At the r2SCAN level, Fe15Mn2Sm2 [R-3m, #166] shows a mass per unit volume of 7.68 g/cm³, a formation energy with respect to competing phases of 63 meV/atom and a density of states at the Fermi level of 0.80 per eV per atom.
At the r2SCAN level, La4ZrN5 [C2/m] shows a mass per unit volume of 7.01 g/cm³, a formation energy with respect to competing phases of 25 meV/atom, a cohesion energy of 6.13 eV/atom and a density of states at the Fermi level of 0.18 per eV per atom.
At the r2SCAN level, MgN3Ti2 [Immm, #71] shows a mass per unit volume of 4.69 g/cm³, a formation energy with respect to competing phases of 5 meV/atom, a cohesion energy of 5.94 eV/atom and a density of states at the Fermi level of 0.27 per eV per atom.
According to r2SCAN, AuHfNi [I4mm, #107] has a mass per unit volume of 14.88 g/cm³, a formation energy with respect to competing phases of 16 meV/atom, a cohesion energy of 5.36 eV/atom and a density of states at the Fermi level of 0.34 per eV per atom.
According to r²SCAN+rVV10, BCsSe3 [P2_1/c, #14] has a mass per unit volume of 4.48 g/cm³, a formation energy with respect to competing phases of -11 meV/atom and a cohesion energy of 3.73 eV/atom.
According to r2SCAN, Ba3RhZn2 [Cmcm] has a mass per unit volume of 5.28 g/cm³, a formation energy with respect to competing phases of 36 meV/atom, a cohesion energy of 2.68 eV/atom and a density of states at the Fermi level of 0.70 per eV per atom.
At the r2SCAN level, Ge2Mn2Tb [I4/mmm, #139] shows a mass per unit volume of 7.59 g/cm³, a formation energy with respect to competing phases of -47 meV/atom and a density of states at the Fermi level of 0.49 per eV per atom.
At the r²SCAN+rVV10 level, CaMgS2 [R-3m, #166] shows a mass per unit volume of 2.66 g/cm³, a formation energy with respect to competing phases of 27 meV/atom and a cohesion energy of 4.61 eV/atom.
According to r2SCAN, Zr5GeSb3 [P63/mcm] has a mass per unit volume of 7.77 g/cm³, a formation energy with respect to competing phases of -21 meV/atom, a cohesion energy of 5.32 eV/atom and a density of states at the Fermi level of 0.49 per eV per atom.
At the r²SCAN+rVV10 level, BiTa3O9 [Pnma] shows a mass per unit volume of 9.52 g/cm³, a formation energy with respect to competing phases of 8 meV/atom and a cohesion energy of 6.92 eV/atom.
At the r2SCAN level, Ir6O19Sr4 [I23, #197] shows a mass per unit volume of 7.53 g/cm³, a formation energy with respect to competing phases of -16 meV/atom, a cohesion energy of 5.14 eV/atom and a density of states at the Fermi level of 0.20 per eV per atom.
At the PBEsol level, Y2Zn3 [Cmcm, #63] shows a mass per unit volume of 6.03 g/cm³, a formation energy with respect to competing phases of 31 meV/atom and a density of states at the Fermi level of 0.82 per eV per atom.